Computed values

Crystal  Case  Method  Remark  Energy change on moving the solute from a substitutional site in bulk Ru to the segregation site [eV]
Si at the Σ13 (31-40)[0001] symmetric tilt grain boundary in hcp Ru  substituting for Ru 2.5 Å from the boundary plane, one solute atom per 0.83 nm²  r2SCAN meta-GGA  this method missed its lab check  -0.22